At the PBEsol (partly with r2SCAN force constants) + T-matrix and Boltzmann transport level, a sulfur dopant on an oxygen site in β-gallium sesquioxide (threefold (two octahedral Ga neighbors) O site, charge +2, S relaxed off the site, no free-carrier scattering, 1e20 defects/cm³, axes b < c < a) (remark: the same calculation in r2SCAN missed its lab check on dopants that give free carriers; the defect's scattering is probably a little low) shows a κph (∥ a, 300 K) of 10.7 W/m-K, a κph (∥ b, T = 300 K) of 15.9 W/m-K and a κph (⊥ ab, T = 300 K) of 13.7 W/m-K.